Simulation summary

DFT (PBEsol) predicts that the (110) surface of alpha-thorium tetrachloride (d_slab = 9.1 Å) has an ionisation energy of 8.26 eV.
DFT-LDA gives the (112̄0) surface of LiAuC₂ (P6̄m2) (d_slab = 13.1 Å) an ionisation energy of 6.18 eV.
r2SCAN meta-GGA predicts that the (101̄0) surface of RbKNaSb (P3̄m1) (d_slab = 9.7 Å) has an ionisation energy of 2.41 eV.
r2SCAN meta-GGA gives the (100) surface of Sr₂BeP₂ (Cmc2₁) (d_slab = 5.9 Å) an ionisation energy of 3.87 eV.
r2SCAN meta-GGA gives the (110) surface of Ca₂Hf₃O₈ (C2/m) (d_slab = 16.4 Å) an ionisation energy of 6.19 eV.
r2SCAN meta-GGA gives a sheet of Si2Se an ionisation energy of 4.92 eV.
HLE16 gives the (110) surface of K₃BAs₂ (C2/c) (d_slab = 12.6 Å) an ionisation energy of 3.44 eV.
r2SCAN meta-GGA predicts that the neutral point defect V_{Se} (site 1 of 5) in a sheet of InGa₅TeSe₅ (36-atom simulation cell) (remark: doubtful) has an ionisation energy of 5.53 eV.
MS-PBEl predicts that the (112̄0) surface of Na₂CdSTe (P3m1) (d_slab = 11.4 Å) has an ionisation energy of 4.73 eV.
PBEsol+D3 gives the (110) surface of Ba2AuSb (Fm-3m) (5.7 Å film) an ionisation energy of 2.96 eV.
vdW-DF-C09 gives the (001) surface of Ca₃InN₃ (Cmcm) (d_slab = 7.5 Å) an ionisation energy of 3.28 eV.
BEEF-vdW predicts that the (010) surface of CdZnS₂ (Pmc2₁) (d_slab = 13.8 Å) has an ionisation energy of 6.13 eV.
r2SCAN meta-GGA gives a sheet of InSe an ionisation energy of 6.21 eV.
HSE06 hybrid DFT predicts that the (110) surface of Ba₂SrSeO₆ (Fm3̄m) (d_slab = 8.8 Å) has an ionisation energy of 5.67 eV.
DFT-LDA predicts that the (100) surface of Ag₃PSe₄ (Pmn2₁) (d_slab = 11.8 Å) has an ionisation energy of 5.39 eV.
DFT (PBEsol) gives the (110) surface of Ba₄GeBr₄ (C2/m) (d_slab = 13.5 Å) an ionisation energy of 2.89 eV.
HSE06 hybrid DFT predicts that the (010) surface of InAl₄As₃Sb₂ (Imm2) (d_slab = 6.3 Å) has an ionisation energy of 5.28 eV.
r2SCAN meta-GGA predicts that the (010) surface of Al₄GaP₃As₂ (Cm) (d_slab = 7.8 Å) has an ionisation energy of 5.78 eV.
DFT-LDA predicts that a sheet of Mo3S2Se4 (remark: doubtful) has an ionisation energy of 5.41 eV.
r2SCAN meta-GGA predicts that the (100) surface of Zr₂TiGeO₈ (Cmmm) (d_slab = 9.9 Å) has an ionisation energy of 7.85 eV.
HISS predicts that the (112̄0) surface of nickel trifluoride (NiF₃) (R3̄) (d_slab = 4.8 Å) has an ionisation energy of 11.79 eV.
r2SCAN+rVV10 gives a 2D sheet of As₂OS₂ (P1) (1-layer) an ionisation energy of 5.81 eV.
HSE06 hybrid DFT gives a 2D sheet of InNbO₃ (R3̄) (4-layer slab) an ionisation energy of 4.27 eV.
DFT (PBEsol) predicts that the (001) surface of CaMgGe (Pnma) (4.1 Å film) has an ionisation energy of 2.66 eV.
vdW-DF3-opt1 gives a (010) slab of Sr₂Zn₃O₅ (ca. 8 Å thick, in the ordered crystal's own setting) an ionisation energy of 4.67 eV.
DFT-LDA gives the (112̄0) surface of Li₂BaCaP₂ (P3̄m1) (d_slab = 4.4 Å) an ionisation energy of 2.79 eV.
HISS predicts that the (100) surface of perovskite YGaO₃ (Pnma) (d_slab = 8.3 Å) has an ionisation energy of 7.75 eV.
HSE06 hybrid DFT gives the (101) surface of Rb₂NiBr₄Cl₂ (I4/mmm) (d_slab = 11.6 Å) (remark: doubtful: this k-mesh is coarse for a metal) an ionisation energy of 6.61 eV.
r2SCAN meta-GGA predicts that the (110) surface of Ga₂V₂O₇ (C2/m) (d_slab = 9.7 Å) has an ionisation energy of 4.73 eV.
r2SCAN meta-GGA gives the (010) surface of Ge₃O₄ (Pbam) (d_slab = 12.5 Å) an ionisation energy of 5.96 eV.
vdW-DF-C09 predicts that the (001) surface of PbAl₂TiO₆ (C2/c) (d_slab = 8.3 Å) has an ionisation energy of 5.87 eV.
HSE06 hybrid DFT gives the (010) surface of Cs₂In₂As₂O (C2/m) (d_slab = 10.8 Å) an ionisation energy of 4.11 eV.